| crystal | symmetry | case | method | remark | result |
|---|---|---|---|---|---|
| Si (silicon) | - | $\mathrm{C_{i}}$–$\mathrm{In_{Si}}$ pair, total magnetic moment 1 μB for q = 0 and 0 μB for q = -1 | DD-r²SCAN | from an extrapolated curve; such barriers missed their lab check, and real ones can be far lower | classical capture barrier from the configuration-coordinate curves (hole capture at charge -1) 1.07 eV |
| hexagonal lanthana | - | point defect $\mathrm{C_{La}}$, net spin moment: 1 μB for charge 0, 0 μB for charge -1, metastable defect configuration for charge 0 | r2SCAN | it has rearranged away from the named sites; one charge is never the lowest (negative U); one vibration describes it poorly; the host also self-traps holes; from an extrapolated curve; such barriers missed their lab check, and real ones can be far lower | classical capture barrier from the configuration-coordinate curves (hole capture at charge -1) 0.04 eV |
| m-zirconium dioxide | - | point defect $\mathrm{O_{i}}$, total magnetic moment 1 μB for q = -1 and 0 μB for q = -2 | r2SCAN | one charge is never the lowest (negative U); the host also self-traps holes; from an extrapolated curve; such barriers missed their lab check, and real ones can be far lower | classical capture barrier from the configuration-coordinate curves (hole capture at charge -2) 0.00 eV; Marcus capture barrier (hole capture at charge -2) 0.00 eV |
| cubic indium(III) oxide | - | $\mathrm{Va_{In}}$–$\mathrm{Mg_{In}}$ pair, 6-fold O-coordinated In site (mean distance 2.18 Å) and 6-fold O-coordinated In site (mean distance 2.19 Å), total magnetic moment 0 μB for q = -2 and 1 μB for q = -3, metastable configuration for q = -2 | HSE06 | one charge is never the lowest (negative U); a lower electronic state was found; the pair isn't bound at some charges; one vibration describes it poorly; such barriers missed their lab check, and real ones can be far lower | classical capture barrier from the configuration-coordinate curves (electron capture at charge -2) 1.21 eV |
| monoclinic hafnia | #14 | $\mathrm{Al_{Hf}}$–$\mathrm{Al_{Hf}}$ pair, net spin moment: 1 μB for charge -1, 0 μB for charge -2, metastable defect configuration for charge -2 | HSE06 | one charge is never the lowest (negative U); one vibration describes it poorly; the host also self-traps holes; from an extrapolated curve; such barriers missed their lab check, and real ones can be far lower | classical capture barrier from the configuration-coordinate curves (hole capture at charge -2) 0.00 eV; Marcus capture barrier (hole capture at charge -2) 0.01 eV |
| ZnO (zinc(II) oxide) | - | $\mathrm{H_{i}}$–$\mathrm{Si_{Zn}}$ pair, total magnetic moment 1 μB for q = +2 and 0 μB for q = +1 | DD-r²SCAN | one charge is never the lowest (negative U); the pair isn't bound at some charges; from an extrapolated curve; such barriers missed their lab check, and real ones can be far lower | classical capture barrier from the configuration-coordinate curves (hole capture at charge +1) 0.00 eV |
| alpha-aluminum oxide | #167 | $\mathrm{Va_{O}}$–$\mathrm{F_{O}}$ pair, net spin moment: 0 μB for charge +3, 1 μB for charge +2, metastable defect configuration for charge +2 | r2SCAN | the pair isn't bound at some charges; from an extrapolated curve; such barriers missed their lab check, and real ones can be far lower | classical capture barrier from the configuration-coordinate curves (electron capture at charge +3) 1.35 eV |
| zincblende SiGe | - | $\mathrm{Va_{Ge}}$–$\mathrm{Va_{Ge}}$ pair, ordered compound, not a random alloy, M$_{tot}$(q = 0) = 0 μB, M$_{tot}$(q = -1) = 1 μB | r2SCAN | the same atoms are lower as another defect; the spin is unsure; may be a broken-symmetry spin state; from an extrapolated curve; such barriers missed their lab check, and real ones can be far lower | classical capture barrier from the configuration-coordinate curves (hole capture at charge -1) 0.12 eV |
| α-quartz silicon dioxide | #154 | $\mathrm{Va_{Si}}$–$\mathrm{Zr_{Si}}$ pair, total magnetic moment 1 μB for q = -1 and 0 μB for q = -2 | HISS | the same atoms are lower as another defect; it has rearranged away from the named sites; such barriers missed their lab check, and real ones can be far lower | classical capture barrier from the configuration-coordinate curves (electron capture at charge -1) 0.66 eV; Marcus capture barrier (electron capture at charge -1) 0.66 eV; Marcus capture barrier (hole capture at charge -2) 1.44 eV |
| CuAu-I ordered InGaAs$_2$ | - | point defect $\mathrm{Cu_{Ga}}$, total magnetic moment 1 μB for q = -1 and 0 μB for q = -2 | DD-r²SCAN | from an extrapolated curve; such barriers missed their lab check, and real ones can be far lower | classical capture barrier from the configuration-coordinate curves (hole capture at charge -2) 0.63 eV |
| AlN (aluminum nitride) | - | $\mathrm{H_{i}}$–$\mathrm{Ca_{Al}}$ pair, total magnetic moment 1 μB for q = -1 and 0 μB for q = -2 | HISS | one charge is never the lowest (negative U); the pair isn't bound at some charges; such barriers missed their lab check, and real ones can be far lower | classical capture barrier from the configuration-coordinate curves (electron capture at charge -1) 0.58 eV; Marcus capture barrier (electron capture at charge -1) 0.70 eV; Marcus capture barrier (hole capture at charge -2) 0.57 eV |
| argutite (germania) | - | point defect $\mathrm{W_{Ge}}$, total magnetic moment 1 μB for q = +1 and 2 μB for q = 0 | DD-r²SCAN | such barriers missed their lab check, and real ones can be far lower | classical capture barrier from the configuration-coordinate curves (electron capture at charge +1) 0.02 eV; Marcus capture barrier (electron capture at charge +1) 0.02 eV; classical capture barrier from the configuration-coordinate curves (hole capture at charge 0) 2.41 eV; Marcus capture barrier (hole capture at charge 0) 2.37 eV |
| zircon (ZrSiO$_4$) | - | point defect $\mathrm{Va_{Zr}}$, total magnetic moment 0 μB for q = -2 and 1 μB for q = -3 | r2SCAN | a lower electronic state was found; one charge is never the lowest (negative U); the carrier changes its orbital on the way; one vibration describes it poorly; from an extrapolated curve; such barriers missed their lab check, and real ones can be far lower | classical capture barrier from the configuration-coordinate curves (hole capture at charge -3) 0.02 eV |
| HfZrO$_4$ (HZO) | #7 | point defect $\mathrm{Ta_{Hf}}$, total magnetic moment 0 μB for q = +1 and 1 μB for q = 0 | r2SCAN | from an extrapolated curve; such barriers missed their lab check, and real ones can be far lower | classical capture barrier from the configuration-coordinate curves (electron capture at charge +1) 0.01 eV; Marcus capture barrier (electron capture at charge +1) 0.02 eV |
| InGaZnO$_4$ (IGZO) | #10 | $\mathrm{Va_{Ga}}$–$\mathrm{Sn_{Ga}}$ pair, cation-ordered cell, M = 1 μB at charge +1, M = 2 μB at charge 0, metastable structure in charge state +1 | HSE06 | may be a broken-symmetry spin state; one charge is never the lowest (negative U); the spin is unsure; from an extrapolated curve; such barriers missed their lab check, and real ones can be far lower | classical capture barrier from the configuration-coordinate curves (hole capture at charge 0) 0.02 eV; Marcus capture barrier (hole capture at charge 0) 0.02 eV |
| cubic BAs | F-43m | Sc on B's site, net spin 1 μB at charge +1 and 0 μB at charge 0 | r2SCAN | it has rearranged away from the named sites; one charge would lose its carrier to a band; such barriers missed their lab check, and real ones can be far lower | classical capture barrier from the configuration-coordinate curves (hole capture at charge 0) 0.14 eV |